DFT results

Cs2KTeH [P4/mmm] by GGA-PBEsol (remark: doubtful: the cell and its end members may not have kept one structure) -> K3TeH–Cs3TeH mixing energy (Pm-3m endmembers as reference) 28.58 meV atom⁻¹